Computed values

potassium lead rhodium chloride (KPbRhCl₆) (P-31c) | r²SCAN+rVV10 | average Bader volume per K atom 21.3 Å3 | average Bader volume per Pb atom 25.5 Å3 | average Bader volume per Rh atom 13.2 Å3 | average Bader volume per Cl atom 31.8 Å3
cesium palladium tungsten selenide (Cs₂PdWSe₄) (Fddd) | r²SCAN+rVV10 | average Bader volume per Cs atom 38.5 Å3 | average Bader volume per Pd atom 22.0 Å3 | average Bader volume per W atom 16.8 Å3 | average Bader volume per Se atom 35.6 Å3
C₁₂H₂₂N₄O₁₀ (P-1) | r²SCAN+rVV10 | average Bader volume per C atom 7.9 Å3 | average Bader volume per H atom 3.4 Å3 | average Bader volume per O atom 16.3 Å3 | average Bader volume per N atom 14.5 Å3
NbN (Fm-3m) | r²SCAN | average Bader volume per Nb atom 10.9 Å3 | average Bader volume per N atom 10.5 Å3
tetragonal Na₃SbS₄ (P-42₁c) | r²SCAN | average Bader volume per Na atom 10.1 Å3 | average Bader volume per Sb atom 17.6 Å3 | average Bader volume per S atom 34.7 Å3
manganese zirconium bromide (MnZrBr₆) (P-31c) | r²SCAN+U+rVV10 | average Bader volume per Mn atom 12.1 Å3 | average Bader volume per Zr atom 12.6 Å3 | average Bader volume per Br atom 35.8 Å3
NH₄B₁₁O₁₆(OH)₂ (C2/c) | r²SCAN+rVV10 | average Bader volume per N atom 15.2 Å3 | average Bader volume per H atom 2.4 Å3 | average Bader volume per B atom 1.5 Å3 | average Bader volume per O atom 16.5 Å3
lanthanum copper oxide (La₅Cu₅O₁₃) (P4/m) | r²SCAN | average Bader volume per La atom 17.4 Å3 | average Bader volume per Cu atom 9.0 Å3 | average Bader volume per O atom 11.4 Å3
TaNb₄In intermetallic (C2/m) | r²SCAN | average Bader volume per Ta atom 19.1 Å3 | average Bader volume per Nb atom 17.9 Å3 | average Bader volume per In atom 21.3 Å3
MgFe5 (F-43m) | r²SCAN | average Bader volume per Mg atom 5.4 Å3 | average Bader volume per Fe atom 14.8 Å3
MnSeO₄·5H₂O (P-1) | r²SCAN+U+rVV10 | average Bader volume per Mn atom 10.0 Å3 | average Bader volume per H atom 1.8 Å3 | average Bader volume per Se atom 8.5 Å3 | average Bader volume per O atom 17.2 Å3
WMoCr2 (P4/mmm) | r²SCAN | average Bader volume per W atom 16.8 Å3 | average Bader volume per Mo atom 15.7 Å3 | average Bader volume per Cr atom 11.0 Å3
Ba2La2MgTi3O12 (P-3) | r²SCAN | average Bader volume per Ba atom 20.2 Å3 | average Bader volume per La atom 17.7 Å3 | average Bader volume per Mg atom 4.4 Å3 | average Bader volume per Ti atom 6.8 Å3 | average Bader volume per O atom 12.4 Å3
lithium thallium cobalt fluoride (LiTl₂CoF₆) (Immm) | r²SCAN+U | average Bader volume per Li atom 3.5 Å3 | average Bader volume per Tl atom 24.0 Å3 | average Bader volume per Co atom 7.2 Å3 | average Bader volume per F atom 13.2 Å3
MoFe₄Pt₅ intermetallic (P4/mmm) | r²SCAN | average Bader volume per Mo atom 12.8 Å3 | average Bader volume per Fe atom 10.2 Å3 | average Bader volume per Pt atom 17.6 Å3
ordered GaAs₀.₂₅P₀.₇₅ (P-43m) | r²SCAN | average Bader volume per Ga atom 15.2 Å3 | average Bader volume per As atom 27.7 Å3 | average Bader volume per P atom 26.1 Å3
scandium aluminum silicide (Sc₂AlSi₂) (C2/m) | r²SCAN | average Bader volume per Sc atom 11.9 Å3 | average Bader volume per Al atom 10.8 Å3 | average Bader volume per Si atom 26.6 Å3
cesium platinum fluoride (Cs₂PtF₆) (P-3m1) | r²SCAN | average Bader volume per Cs atom 32.9 Å3 | average Bader volume per Pt atom 12.2 Å3 | average Bader volume per F atom 15.1 Å3
Bi₂MnGeS₆ (R3) | r²SCAN | average Bader volume per Bi atom 23.1 Å3 | average Bader volume per Mn atom 11.4 Å3 | average Bader volume per Ge atom 11.8 Å3 | average Bader volume per S atom 25.9 Å3
Fr2KGa3F12 (R-3m) | r²SCAN | average Bader volume per Fr atom 40.6 Å3 | average Bader volume per K atom 18.9 Å3 | average Bader volume per Ga atom 6.5 Å3 | average Bader volume per F atom 14.9 Å3
Au13In2 (P-1) | r²SCAN | average Bader volume per Au atom 19.3 Å3 | average Bader volume per In atom 15.7 Å3
calcium silver nitride (Ca₂AgN) (R3m) | r²SCAN | average Bader volume per Ca atom 13.9 Å3 | average Bader volume per Ag atom 34.0 Å3 | average Bader volume per N atom 20.3 Å3
Ti₂Mo intermetallic (C2/m) | r²SCAN | average Bader volume per Ti atom 12.7 Å3 | average Bader volume per Mo atom 23.8 Å3
aluminum tin sulfide (Al₂Sn₂S₅) (Pna2₁) | r²SCAN | average Bader volume per Al atom 5.2 Å3 | average Bader volume per Sn atom 25.3 Å3 | average Bader volume per S atom 31.4 Å3
LaIr intermetallic (P6₃/mmc) | r²SCAN | average Bader volume per La atom 22.0 Å3 | average Bader volume per Ir atom 28.2 Å3
rubidium lithium platinum oxide (Rb₃LiPtO₄) (C2/c) | r²SCAN | average Bader volume per Rb atom 24.6 Å3 | average Bader volume per Li atom 2.9 Å3 | average Bader volume per Pt atom 19.6 Å3 | average Bader volume per O atom 16.3 Å3
Nb6FeRu5 (C2/m) | r²SCAN | average Bader volume per Nb atom 13.6 Å3 | average Bader volume per Fe atom 13.6 Å3 | average Bader volume per Ru atom 18.4 Å3
Mg15Ga (P-6m2) | r²SCAN | average Bader volume per Mg atom 14.6 Å3 | average Bader volume per Ga atom 44.9 Å3
Y10PdCd3 (P63/mmc) | r²SCAN | average Bader volume per Y atom 23.9 Å3 | average Bader volume per Pd atom 37.8 Å3 | average Bader volume per Cd atom 39.6 Å3
cesium lithium cadmium bromide (CsLiCdBr₄) (P2₁/m) | r²SCAN+rVV10 | average Bader volume per Cs atom 39.2 Å3 | average Bader volume per Li atom 3.7 Å3 | average Bader volume per Cd atom 20.0 Å3 | average Bader volume per Br atom 40.4 Å3
Ba₃Sr₄Ca₄ intermetallic (C2/m) | r²SCAN | average Bader volume per Ba atom 48.8 Å3 | average Bader volume per Sr atom 42.1 Å3 | average Bader volume per Ca atom 65.9 Å3
iron cobalt arsenide (Fe₃CoAs₈) (P2/m) | r²SCAN | average Bader volume per Fe atom 10.7 Å3 | average Bader volume per Co atom 11.0 Å3 | average Bader volume per As atom 17.5 Å3